Relaxed structures from a DFT study of the reaction Ti(N(CH3)2)3(Cp)* → Ti(cyclo[CCHCHCHCH])(N(CH3)2)3* + H* on Si-terminated C54-TiSi2(111) precovered with 8.8 Cl per nm²

They can include metastable forms and reference structures, such as a clean host or a free molecule. Learned potentials proposed many of the starting structures, and made any amorphous part.

A slab (Cl16Si64Ti32), relaxed in rev-vdW-DF2 with the first 40 atoms held:
112
Lattice="13.9682 0 0 -5.9337 13.0041 0 0 0 30" pbc="T T F"
Si 10.981 0.555 6
Si 1.509 2.181 6
Si 6.006 3.806 6
Si 10.502 5.432 6
Si 1.03 7.057 6
Si 5.526 8.683 6
Si -3.946 10.308 6
Si 0.551 11.934 6
Si 8.08 1.548 6.934
Si -1.392 3.174 6.934
Si 3.104 4.799 6.934
Si 7.601 6.425 6.934
Si -1.871 8.05 6.934
Si 2.625 9.676 6.934
Si 7.122 11.301 6.934
Si -2.35 12.927 6.934
Ti 13.449 0.798 7.256
Ti 3.977 2.423 7.256
Ti 8.473 4.049 7.256
Ti -0.999 5.674 7.256
Ti 3.498 7.3 7.256
Ti 7.994 8.925 7.256
Ti -1.478 10.551 7.256
Ti 3.019 12.176 7.256
Ti 6.051 0.165 8.19
Ti 10.548 1.791 8.19
Ti 1.076 3.416 8.19
Ti 5.572 5.042 8.19
Ti 10.068 6.667 8.19
Ti 0.597 8.293 8.19
Ti 5.093 9.918 8.19
Ti -4.379 11.544 8.19
Si 1.948 1.04 8.512
Si 6.445 2.666 8.512
Si 10.941 4.291 8.512
Si 1.469 5.917 8.512
Si 5.965 7.542 8.512
Si -3.506 9.168 8.512
Si 0.99 10.793 8.512
Si 5.486 12.419 8.512
Si 8.504 0.495 9.448
Si 13.001 2.086 9.396
Si 3.53 3.717 9.417
Si 8.026 5.338 9.415
Si 7.536 10.189 9.438
Si -1.95 11.842 9.448
Si -1.439 6.927 9.461
Si 3.039 8.557 9.463
Si 4.328 1.337 9.675
Si 8.828 2.991 9.672
Si -0.627 4.534 9.716
Si 3.869 6.17 9.725
Si 8.344 7.787 9.693
Si -1.149 9.44 9.723
Si 3.343 11.08 9.693
Si 7.853 12.7 9.697
Si 10.972 0.649 10.507
Si 1.484 2.279 10.515
Si 5.914 3.895 10.574
Si 5.475 8.752 10.642
Si -4.03 10.389 10.577
Si 0.551 12.051 10.574
Si 0.993 7.135 10.658
Si 10.483 5.492 10.773
Ti 6.344 6.358 11.046
Ti -3.151 8.044 11.027
Ti 5.824 11.269 10.983
Ti 11.384 3.115 11.142
Ti 1.886 4.75 11.09
Ti 1.348 9.685 11.085
Ti 6.828 1.54 11.203
Ti -3.666 12.844 11.16
Si 4.767 0.108 11.943
Si 9.291 1.868 11.947
Ti 3.914 2.47 11.937
Ti 8.28 4.151 11.938
Ti -1.071 5.698 11.937
Ti 7.76 8.955 11.914
Ti 13.398 0.8 11.975
Si 8.785 6.672 12.029
Ti 3.357 7.323 11.962
Ti -1.61 10.558 12.041
Ti 2.925 12.245 11.957
Si 3.799 9.835 12.101
Si 8.211 11.419 12.148
Si -0.139 3.342 12.168
Si 4.343 4.956 12.223
Si -0.72 8.158 12.167
Si 11.058 0.646 12.88
Si 1.6 1.864 12.874
Si 6.091 3.464 13.133
Si -4.052 9.358 13.164
Si 1.114 5.961 13.292
Si 5.508 7.5 13.309
Si 0.601 11.19 13.277
Cl 7.298 0.371 13.516
Si 11.174 3.78 13.597
Cl -3.185 11.58 13.618
Cl 3.949 10.983 14.027
Cl 2.105 7.789 14.058
Cl 6.634 9.238 14.072
Cl -2.129 5.786 14.221
Cl -1.064 8.957 14.202
Cl 7.781 12.429 14.189
Cl 9.097 4.193 14.315
Cl 3.088 2.06 14.437
Cl 1.309 4.923 15.111
Cl 5.73 6.433 15.106
Cl 6.102 2.996 15.202
Cl 9.855 8.829 15.189
Cl 11.886 2.73 15.281
Cl 0.945 10.982 15.352
